* zinc telluride, Sn_Te center: DD-RSH-CAM (remark: a charge may not be stable) highest stable charge 2 e
* cubic Y2O3 [Ia-3], interstitial Zn: HSE06 (remark: a lower state may be missing; a further charge may be stable; this method missed its lab check) highest stable charge 2 e
* wurtzite cadmium selenide [No. 186], Cr_i center: DD-RSH-CAM (remark: a lower state may be missing; a further charge may be stable; this method missed its lab check) highest stable charge 2 e, lowest stable charge 0.00 e
* alpha-quartz silica, Pd_i center: DD-RSH-CAM (remark: a lower state may be missing; this method missed its lab check) highest stable charge 2 e, lowest stable charge -2 e
* zinc-blende GeSi [F-43m], Al on Si's site: r2SCAN with HSE06 band edges (remark: this method missed its lab check) highest stable charge 0.00 e, lowest stable charge -1 e
* α-GeTe [R3m], interstitial C: DD-RSH-CAM (remark: a lower state may be missing; this method missed its lab check) highest stable charge 0.00 e, lowest stable charge -2 e
* wurtzite beryllium oxide, P_Be center: HSE06 highest stable charge 3 e, lowest stable charge -3 e
* rhombohedral antimony(III) telluride [No. 166], H_Te center, 6c Wyckoff site, 3 Sb neighbors, mean distance 3.00 Å: r2SCAN+rVV10 with HSE06 band edges (remark: a lower state may be missing; a charge may not be stable; a further charge may be stable; this method missed its lab check) highest stable charge 1 e
* zinc selenide, N_i center: DD-RSH-CAM (remark: a lower state may be missing; this method missed its lab check) highest stable charge 1 e, lowest stable charge -1 e
* indium antimonide, H_i center: r2SCAN+rVV10 with HSE06 band edges (remark: this method missed its lab check) highest stable charge 1 e, lowest stable charge 0.00 e
* GeSi3 [No. 115], Pt_Si center, ordered alloy, 1c site with 4 Si nearest neighbors at an average distance of 2.36 Å: DD-RSH-CAM (remark: this method missed its lab check) highest stable charge 1 e, lowest stable charge -1 e
* zircon (ZrSiO4), Br_O center: r2SCAN with HSE06 band edges (remark: this method missed its lab check) highest stable charge 1 e, lowest stable charge -1 e